Simulation summary

m-zirconia, N atom occupying an O lattice site, O_3c site, defect charge -1, N$_{def}$ = 1×10²⁰ cm⁻³, scattering by carriers omitted | HSE06 (partly with r²SCAN force constants) + T-matrix and Boltzmann transport (remark: the same calculation in r2SCAN missed its lab check on dopants that give free carriers; the defect's scattering is probably a little low; the host's anharmonic force constants fit less well than usual) | average phonon-defect scattering rate at 1.5 THz due to force-constant changes only 0.13 ns⁻¹ | average phonon-defect scattering rate at 2 THz due to force-constant changes only 0.42 ns⁻¹
alpha-quartz silica (P3$_{2}$21), Tc atom occupying a Si lattice site, charge 0, spin 1/2, about C2 symmetry, nucleus: Tc with 4 O at 1.85 to 1.86 Å, part of the defect and with the most spin | PBEsol on HSE06 geometries (remark: transition-metal guests' couplings missed their lab check; the ground state is unsure; the orbital term is left out, and may be large) | ⁹⁹Tc Fermi contact coupling -330 MHz | technetium-99 anisotropic hyperfine coupling b (A∥ = a + 2b) -129 MHz
α-Al2O3 (R-3c), Ge on Al's site next to La on Al's site, charge +1 | DFT (r2SCAN) (remark: such values missed their lab check, which had only other elements) | mean initial-state Al 2p binding energy shift of 2 atoms at 3.0 Å from the defect centre, relative to the pristine crystal 0.34 eV
amorphous InZnO_x (In/Zn = 2/1), O atom (bonded to 3 In and 1 Zn; 2.68 Å from the defect) at interstitial H (charge -1; as a hydroxyl; nearest metals In at 2.4 Å, In at 2.5 Å, In at 2.6 Å, Zn at 2.6 Å and In at 2.9 Å) | LAK on r²SCAN geometries (remark: such values missed their lab check; a learned potential made the glass; the structure isn't a minimum in HSE06; it may ionize in a larger cell; metals trap two of the electrons, and in HSE06 such forms are almost never as stable as charge +1; includes a lasting rearrangement of the glass; the sign means little, as η is near 1) | ¹⁷O NMR quadrupolar coupling parameter C_Q -2.62 MHz